Computed values

HISS predicts that the (110) surface plane of Zn2ZrY (space group P4/mmm, no. 123) (4.8-Å-thick slab) has a work function of 3.80 eV.

r²SCAN gives the (110) surface plane of Ir4Ti4Zr5 (space group I4/m, no. 87) (7.5-Å-thick slab) a work function of 3.42 eV.

PBEsol+SOC gives a (001) film of MnSi2 (about 15 Å thick) a work function of 4.60 eV.

PBEsol predicts that the (100) surface plane of CuPtCo (space group I4mm, no. 107) (6.7-Å-thick slab) has a work function of 4.81 eV.

WC predicts that the (100) surface plane of WTa2B2 (space group P4/mbm, no. 127) (18.2-Å-thick slab) has a work function of 4.34 eV.

HISS predicts that the (10-10) surface plane of AlLa6Te2 (space group P-62m, no. 189) (14.9-Å-thick slab) has a work function of 2.98 eV.

r²SCAN predicts that the (100) surface plane of PdSc3O (space group I4/mcm, no. 140) (12.1-Å-thick slab) has a work function of 2.84 eV.

r²SCAN predicts that a film with its surfaces parallel to the (100) planes of TiZrAs (~8 Å thick, outermost Ti replaced by Ta) has a work function of 3.88 eV.

r²SCAN gives the (100) surface of ZrTi4Ir (space group C2/m) (4.0 Å film) a work function of 3.76 eV.

mBEEF predicts that a Cl atom occupying a Se lattice site (Cl_{Se}) in a sheet of GaSe (site fraction 1/18) (remark: doubtful) has a work function of 3.80 eV.

r2SCAN-L gives a film with its surfaces parallel to the (001) planes of Zn6Ag3Au2 (≈10-Å-thick layer with the outermost Au substituted by Hg, indices in the ordered crystal's lattice basis) a work function of 4.32 eV.

HSE06 gives the (10-10) surface plane of Nb3Ti3Ge2Si (space group P-62m, no. 189) (17.7-Å-thick slab) a work function of 4.07 eV.

r²SCAN predicts that the (010) surface of La2NiGaSi2 (space group Imm2) (4.2 Å film) has a work function of 2.89 eV.

PBEsol predicts that a film with its surfaces parallel to the (10-11) planes of Ga2Fe3 (thickness t ≈ 8 Å) has a work function of 4.44 eV.

PBEsol predicts that the (100) surface plane of Ni6Pt2Fe (space group C2/m, no. 12) (7.7-Å-thick slab) has a work function of 4.82 eV.

HSE06 predicts that the (100) surface plane of Pt4Fe (space group I4/m, no. 87) (12.2-Å-thick slab) has a work function of 5.08 eV.

r²SCAN predicts that the (100) surface of CdSn4Se5 (space group I4/m) (4.7 Å film) has a work function of 4.38 eV.

TASK predicts that the (001) surface plane of TaHfSi (space group I4/mmm, no. 139) (14.5-Å-thick slab) has a work function of 2.60 eV.

r2SCAN+D3(BJ)-ATM predicts that a nanosheet of PdBr3 (space group C2/m, no. 12) (3 monolayers) has a work function of 5.99 eV.

r²SCAN predicts that a P atom occupying a Te lattice site (P_{Te}) (next to 2 V and 1 Zr) in a sheet of VZr2S4Te2 (site fraction 1/6) (remark: doubtful) has a work function of 5.69 eV.

HSE06 predicts that the (110) surface of Rh5Cu (space group P4/mmm) (3.8 Å film) has a work function of 5.16 eV.

r2SCAN+rVV10 predicts that the (100) surface plane of Cu8Fe (space group I4/mmm, no. 139) (7.6-Å-thick slab) (remark: not the ground state) has a work function of 4.58 eV.

LDA gives a sheet of Mo2VS3Se3 (space group Cm) (2 layers) (remark: doubtful) a work function of 5.79 eV.

PBEsol predicts that the (11-20) surface of Ti3VCN3 (space group R3m) (7.4 Å film) has a work function of 3.45 eV.

MVS gives the (11-20) surface plane of GaHf4AsN2 (space group P-6m2, no. 187) (8.2-Å-thick slab) a work function of 3.46 eV.

PBEsol gives the (010) surface plane of ZnAgSr2 (space group Amm2, no. 38) (6.8-Å-thick slab) a work function of 3.06 eV.

r²SCAN gives the (100) surface plane of PtLa (space group Cmcm, no. 63) (5.9-Å-thick slab) a work function of 3.20 eV.

vdW-DF predicts that the (010) surface plane of InVF3 (space group C2/m, no. 12) (8.0-Å-thick slab) has a work function of 3.74 eV.

PBEsol gives the (001) surface plane of michenerite (BiPdTe) (13.3-Å-thick slab) a work function of 4.40 eV.

PBEsol predicts that a film with its surfaces parallel to the (10-10) planes of Pt2Fe (~13 Å thick, outermost Fe replaced by Cr) has a work function of 5.17 eV.

HISS predicts that the (100) surface plane of Pt6IrFe (space group I4/mmm, no. 139) (9.6-Å-thick slab) (remark: doubtful) has a work function of 5.47 eV.

MS1 predicts that the (101) surface plane of PtNb2 (space group I4/mcm, no. 140) (12.0-Å-thick slab) has a work function of 4.28 eV.